Q: What does WC give for W₂Co₃Ni₃ [R32, #155]?
A: The N(E) within ~0.2 eV of EF is 0.751 states/eV per atom.

Task: estimate the DFT (LDA) result for In3GaAs4 [I4/mmm] (at 1 GPa).
Answer: N(E) within ~0.2 eV of EF 0.550 states/eV per atom

Q: What does rSCAN give for Hf4GaGeSi2 [P-6m2]?
A: The N(E) within ~0.2 eV of EF is 0.428 states/eV per atom.

Q: What does OFR2 give for titanium diselenide [P6₃mc, #186] (at 2 GPa) (remark: doubtful: the average over energy may be far from the value at the Fermi level itself, and can even change the other way)?
A: The N(E) within ~0.2 eV of EF is 0.307 states/eV per atom.

Task: estimate the MGGAC result for Sc₃CoCu₂ [P4/mmm, #123] (at the lattice parameters of Sc₃CoAu₂).
Answer: N(E) within ~0.2 eV of EF 0.613 states/eV per atom, spin polarization ratio near the Fermi energy 14.50 % and maximum site-projected spin moment 1.435 μB

Q: What does DFT (PBEsol) give for MgCo2Si [Fm-3m]?
A: The N(E) within ~0.2 eV of EF is 0.540 states/eV per atom and the ⟨vF⟩ is 2.749 10⁵ m/s.

Q: What does DFT (LDA) give for RuPt₂Ni₂Ga₅ [P4mm, #99]?
A: The N(E) within ~0.2 eV of EF is 0.443 states/eV per atom.

Q: What does DFT (r2SCAN) give for CaYPd₄Si₂P₂ [P4mm, #99]?
A: The N(E) within ~0.2 eV of EF is 0.382 states/eV per atom.